DFT results

According to CCSD(T)//ωB97X-D3(BJ), the gas-phase dissociative electron attachment e⁻ + GaMe2Cl → GaMe2 + Cl⁻ (remark: not checked against measurements) has a minimum energy thermochemically required for the reaction at 0 K of 1.21 eV. According to ωB97M-V/SMD//B3LYP-D4 with no outer waters and a literature proton hydration energy, the loss of H⁺ from [InF(H2O)5]²⁺ to form [InF(OH)(H2O)4]⁺ in aqueous solution (remark: this method missed its lab check; the method's mean absolute error on like measurements is 4.1 log units) has a pKa value at 25 °C of 0.5 and a standard Gibbs free energy change for the reaction at 25 °C of 3.1 kJ mol⁻¹.